Calculated properties

Calculations on Sc₄MgPdGa₂ in R3̄m with DFT (r2SCAN) yield a Pd quadrupolar coupling magnitude of 88.1 MHz, a highest Pd NQR frequency of 26.4 MHz, an electric field gradient Vzz at Ga of 0.32 ×10²¹ V/m², an asymmetry parameter η of the Ga EFG tensor of 0.00, a Ga quadrupolar coupling magnitude of 1.33 MHz and a highest Ga NQR frequency of 0.665 MHz.

With r2SCAN+U, we obtain for Ba₂VO₄ in I4/mmm a V quadrupolar coupling magnitude of 1.54 MHz and a highest V NQR frequency of 0.330 MHz.